1. hcp iron, (101̄0) facet, slab thickness = 17.0 Å: DFT-PBE (remark: doubtful) surface energy σ 3.27 J/m²; vs experiment: Fe (phase not stated): mean surface energy = 2.1 J/m² (generally measured just below melting point)